At the r²SCAN molecular dynamics level, one impact of a neutral 5 eV F atom on uncovered W(110) substrate (0° off normal, aimed 0.1 Å from the uppermost W, initial line of flight 0.10 Å from top W and 1.48 Å from W at depth 2.1 Å, T$_{sub}$ = 0 K) (remark: the total energy wasn't well conserved; one trajectory, not a mean) shows a highest single-atom tungsten recoil energy in the target of 1.78 eV.